Simulation summary

HfTiGe$_{4}$ (Amm2, No. 38)
functional: PET-MAD-S 1.6 (machine-learned potential)
G$_{Hill}$: 67.74 GPa
modulus of elasticity (Hill average): 167.5 GPa
ν (Hill average): 0.236
speed of sound (longitudinal, polycrystalline): 4.806 km/s
polycrystalline shear wave velocity: 2.825 km/s
Debye temperature (elastic): 363.6 K

Ca$_{2}$Mn$_{2}$P$_{2}$N (C2/m, No. 12)
functional: MACE-MPA-0 (machine-learned potential)
G$_{Hill}$: 40.47 GPa
modulus of elasticity (Hill average): 101.7 GPa
ν (Hill average): 0.256
speed of sound (longitudinal, polycrystalline): 5.586 km/s
polycrystalline shear wave velocity: 3.197 km/s
Debye temperature (elastic): 420.2 K

Zn$_{4}$SeTe$_{2}$S (Cm, No. 8)
functional: Stillinger-Weber (force field)
G$_{Hill}$: 33.13 GPa
modulus of elasticity (Hill average): 87.74 GPa
max. Γ phonon freq. (computed cell): 409.9 cm⁻¹
Zn$_{4}$SeTe$_{3}$–Zn$_{4}$SeS$_{3}$ mixing energy (Cm endmembers as reference): 25.94 meV/atom
ν (Hill average): 0.324
speed of sound (longitudinal, polycrystalline): 4.936 km/s

PtAg$_{2}$Cu$_{3}$ (Pmmm, No. 47)
functional: SevenNet-0 (machine-learned potential)
G$_{Hill}$: 20.15 GPa
modulus of elasticity (Hill average): 57.07 GPa
ν (Hill average): 0.416
speed of sound (longitudinal, polycrystalline): 3.517 km/s
polycrystalline shear wave velocity: 1.332 km/s
Debye temperature (elastic): 183.9 K

CsRb3Cd2Sn2 (Pm)
functional: DFT-PBEsol
G$_{Hill}$: 6.44 GPa
modulus of elasticity (Hill average): 16.61 GPa
ν (Hill average): 0.289

CaTa$_{2}$NbO$_{8}$ (Cm, No. 8)
functional: MACE-MPA-0 (machine-learned potential)
G$_{Hill}$: 30.52 GPa
modulus of elasticity (Hill average): 84.87 GPa
max. Γ phonon freq. (computed cell): 853.6 cm⁻¹
CaNb$_{3}$O$_{8}$–CaTa$_{3}$O$_{8}$ mixing energy (Cm endmembers as reference): -14.57 meV/atom
ν (Hill average): 0.391
speed of sound (longitudinal, polycrystalline): 5.414 km/s

CaOCl (C2/m, No. 12)
functional: MACE-MPA-0+D3(BJ) (machine-learned potential)
G$_{Hill}$: 20.35 GPa
modulus of elasticity (Hill average): 51.78 GPa
ν (Hill average): 0.273

Rh$_{4}$CoNi$_{4}$ (I4/mmm, No. 139)
functional: PET-OMat-S (machine-learned potential)
G$_{Hill}$: 100.7 GPa
modulus of elasticity (Hill average): 257.9 GPa
c$_{11}$: 371.1 GPa
c$_{12}$: 71.52 GPa
c$_{13}$: 148.2 GPa
c$_{33}$: 291.1 GPa

BaGaGeSb$_{3}$ (P2$_{1}$/m, No. 11)
functional: PET-OMat-S (machine-learned potential)
G$_{Hill}$: 13.69 GPa
modulus of elasticity (Hill average): 35.29 GPa
max. Γ phonon freq. (computed cell): 180.8 cm⁻¹
ν (Hill average): 0.289
speed of sound (longitudinal, polycrystalline): 2.867 km/s
polycrystalline shear wave velocity: 1.562 km/s

Li$_{4}$Mg$_{4}$BiAs$_{3}$ (P-43m, No. 215)
functional: PET-OMAD-S (machine-learned potential)
G$_{Hill}$: 29.51 GPa
modulus of elasticity (Hill average): 72.18 GPa
max. Γ phonon freq. (computed cell): 391.7 cm⁻¹
LiMgAs–LiMgBi mixing energy (F-43m endmembers as reference): 22.26 meV/atom
ν (Hill average): 0.223
speed of sound (longitudinal, polycrystalline): 4.728 km/s

Ba3PbTi2Nb2O12 (I4mm)
functional: MACE-MPA-0 (machine-learned potential)
G$_{Hill}$: 74.92 GPa
modulus of elasticity (Hill average): 190.9 GPa
max. Γ phonon freq. (computed cell): 608.1 cm⁻¹
Pb$_{2}$TiNbO$_{6}$–Ba$_{2}$TiNbO$_{6}$ mixing energy (P4/mmm endmembers as reference): -5.818 meV/atom
ν (Hill average): 0.274
speed of sound (longitudinal, polycrystalline): 6.038 km/s

Mn$_{3}$RuIn$_{4}$Sn$_{4}$ (P4, No. 75)
functional: MACE-MPA-0 (machine-learned potential)
G$_{Hill}$: 34.09 GPa
modulus of elasticity (Hill average): 85.49 GPa
max. Γ phonon freq. (computed cell): 188.5 cm⁻¹
RuInSn–MnInSn mixing energy (P4/mbm endmembers as reference): -16.85 meV/atom
ν (Hill average): 0.254
speed of sound (longitudinal, polycrystalline): 3.568 km/s

Pb$_{5}$S$_{2}$SeTe$_{2}$ (C2/m, No. 12)
functional: PET-OMAD-S (machine-learned potential)
G$_{Hill}$: 23.35 GPa
modulus of elasticity (Hill average): 59.97 GPa
ν (Hill average): 0.284
speed of sound (longitudinal, polycrystalline): 3.081 km/s
polycrystalline shear wave velocity: 1.692 km/s
Debye temperature (elastic): 182.4 K

Ni3Al2ZnGa (C2/m)
functional: MACE-MPA-0 (machine-learned potential)
G$_{Hill}$: 54.10 GPa
modulus of elasticity (Hill average): 142.8 GPa
max. Γ phonon freq. (computed cell): 349.7 cm⁻¹
Ni$_{3}$Zn$_{3}$Ga–Ni$_{3}$Al$_{3}$Ga mixing energy (R-3m endmembers as reference): -1.812 meV/atom
ν (Hill average): 0.320
speed of sound (longitudinal, polycrystalline): 5.649 km/s

AuCu$_{5}$Sn$_{6}$ (P-3m1, No. 164)
functional: SevenNet-0 (machine-learned potential)
G$_{Hill}$: 15.99 GPa
modulus of elasticity (Hill average): 44.86 GPa
c$_{11}$: 92.63 GPa
c$_{12}$: 76.70 GPa
c$_{13}$: 59.92 GPa
c$_{33}$: 110.8 GPa

AgCdAlTe3 (Cm)
functional: DFT-PBEsol
G$_{Hill}$: 15.64 GPa
modulus of elasticity (Hill average): 42.17 GPa
ν (Hill average): 0.348
speed of sound (longitudinal, polycrystalline): 3.471 km/s
polycrystalline shear wave velocity: 1.676 km/s

Ba4SrMg3Si4 (Pm)
functional: DFT-r2SCAN
G$_{Hill}$: 17.28 GPa
modulus of elasticity (Hill average): 43.55 GPa
BaSrSi–BaMgSi mixing energy (Pnma endmembers as reference): 22.19 meV/atom
ν (Hill average): 0.260
speed of sound (longitudinal, polycrystalline): 3.754 km/s
polycrystalline shear wave velocity: 2.138 km/s

YSc3Sb3Te (Amm2)
functional: PET-OMat-S (machine-learned potential)
G$_{Hill}$: 32.79 GPa
modulus of elasticity (Hill average): 83.75 GPa
max. Γ phonon freq. (computed cell): 215.1 cm⁻¹
Sc$_{4}$Sb$_{3}$Te–Y$_{4}$Sb$_{3}$Te mixing energy (Cmmm endmembers as reference): 10.47 meV/atom
ν (Hill average): 0.277
speed of sound (longitudinal, polycrystalline): 4.365 km/s

Mg$_{4}$NiPtS$_{8}$ (C2/m, No. 12)
functional: MACE-MPA-0 (machine-learned potential)
G$_{Hill}$: 14.05 GPa
modulus of elasticity (Hill average): 38.94 GPa
max. Γ phonon freq. (computed cell): 379.9 cm⁻¹
Mg$_{2}$NiS$_{4}$–Mg$_{2}$PtS$_{4}$ mixing energy (Imma endmembers as reference): -0.324 meV/atom
ν (Hill average): 0.385
speed of sound (longitudinal, polycrystalline): 4.602 km/s

Ni$_{3}$PtPd$_{8}$Tl$_{4}$ (I4/mmm, No. 139)
functional: MACE-MPA-0 (machine-learned potential)
G$_{Hill}$: 39.64 GPa
modulus of elasticity (Hill average): 107.1 GPa
max. Γ phonon freq. (computed cell): 167.7 cm⁻¹
PtPd$_{2}$Tl–NiPd$_{2}$Tl mixing energy (P4/mmm endmembers as reference): 2.875 meV/atom
ν (Hill average): 0.350
speed of sound (longitudinal, polycrystalline): 3.659 km/s

In$_{3}$GaTeSe$_{2}$S (P2/m, No. 10)
functional: PET-MAD-S 1.6+D3(BJ) (machine-learned potential)
G$_{Hill}$: 16.64 GPa
modulus of elasticity (Hill average): 42.03 GPa
max. Γ phonon freq. (computed cell): 275.8 cm⁻¹
Ga$_{4}$TeSe$_{2}$S–In$_{4}$TeSe$_{2}$S mixing energy (P2/m endmembers as reference): 27.30 meV/atom
ν (Hill average): 0.263

Sr$_{2}$As$_{5}$P (Cm, No. 8)
functional: MACE-MPA-0 (machine-learned potential)
G$_{Hill}$: 23.44 GPa
modulus of elasticity (Hill average): 59.90 GPa
max. Γ phonon freq. (computed cell): 263.4 cm⁻¹
SrP$_{3}$–SrAs$_{3}$ mixing energy (C2/m endmembers as reference): 9.241 meV/atom
ν (Hill average): 0.278
speed of sound (longitudinal, polycrystalline): 3.972 km/s

Sc$_{5}$Rh$_{6}$Ga (Immm, No. 71)
functional: MACE-MPA-0 (machine-learned potential)
G$_{Hill}$: 61.13 GPa
modulus of elasticity (Hill average): 160.6 GPa
ν (Hill average): 0.314
speed of sound (longitudinal, polycrystalline): 5.375 km/s
polycrystalline shear wave velocity: 2.800 km/s
Debye temperature (elastic): 368.8 K

Fe$_{9}$Al$_{7}$In$_{5}$ (P1, No. 1)
functional: PET-OMat-S (machine-learned potential)
G$_{Hill}$: 47.50 GPa
modulus of elasticity (Hill average): 123.7 GPa
max. Γ phonon freq. (computed cell): 386.8 cm⁻¹
Fe$_{3}$Al$_{4}$–Fe$_{3}$In$_{4}$ mixing energy (C2/m endmembers as reference): 63.28 meV/atom
ν (Hill average): 0.302
speed of sound (longitudinal, polycrystalline): 5.070 km/s

Gd$_{3}$ScCu$_{16}$Ga$_{4}$ (P-43m, No. 215)
functional: PET-OMat-S (machine-learned potential)
G$_{Hill}$: 39.27 GPa
modulus of elasticity (Hill average): 104.5 GPa
max. Γ phonon freq. (computed cell): 292.2 cm⁻¹
ν (Hill average): 0.330
speed of sound (longitudinal, polycrystalline): 4.286 km/s
polycrystalline shear wave velocity: 2.158 km/s

Rh2Ni3 (Immm)
functional: PET-OMat-S (machine-learned potential)
G$_{Hill}$: 92.83 GPa
modulus of elasticity (Hill average): 240.6 GPa
ν (Hill average): 0.296
speed of sound (longitudinal, polycrystalline): 5.555 km/s
polycrystalline shear wave velocity: 2.990 km/s
Debye temperature (elastic): 431.6 K

Pb3SrO4 (Cmmm)
functional: MACE-MPA-0 (machine-learned potential)
G$_{Hill}$: 37.31 GPa
modulus of elasticity (Hill average): 98.20 GPa
max. Γ phonon freq. (computed cell): 373.2 cm⁻¹
ν (Hill average): 0.316
speed of sound (longitudinal, polycrystalline): 3.971 km/s
polycrystalline shear wave velocity: 2.060 km/s

La2Ni2AsP (P-6m2)
functional: PET-OMat-S (machine-learned potential)
G$_{Hill}$: 42.16 GPa
modulus of elasticity (Hill average): 111.0 GPa
c$_{11}$: 166.9 GPa
c$_{12}$: 80.32 GPa
c$_{13}$: 72.73 GPa
c$_{33}$: 131.3 GPa

BaFeO$_{6}$I (P312, No. 149)
functional: PET-OMat-S+D3(BJ) (machine-learned potential)
remark: not the ground state
G$_{Hill}$: 38.04 GPa
modulus of elasticity (Hill average): 99.44 GPa
c$_{11}$: 167.8 GPa
c$_{12}$: 76.80 GPa
c$_{13}$: 50.60 GPa
c$_{33}$: 109.4 GPa

Ti$_{8}$Pd$_{2}$CoCu (C2/m, No. 12)
functional: EAM (force field)
G$_{Hill}$: 29.89 GPa
modulus of elasticity (Hill average): 83.16 GPa
max. Γ phonon freq. (computed cell): 285.9 cm⁻¹
ν (Hill average): 0.391
speed of sound (longitudinal, polycrystalline): 5.265 km/s
polycrystalline shear wave velocity: 2.227 km/s

Co8BC3 (C2/m)
functional: DFT-r2SCAN
remark: doubtful: the cells may be in different spin or electronic states, so their differences needn't come from the stated change
G$_{Hill}$: 80.74 GPa
modulus of elasticity (Hill average): 216.1 GPa

Be$_{3}$ZnTe$_{4}$ (P-43m, No. 215)
functional: DFT-PBEsol
G$_{Hill}$: 35.00 GPa
modulus of elasticity (Hill average): 87.41 GPa
c$_{11}$: 91.20 GPa
c$_{12}$: 41.32 GPa
c$_{44}$: 43.92 GPa
ν (Hill average): 0.249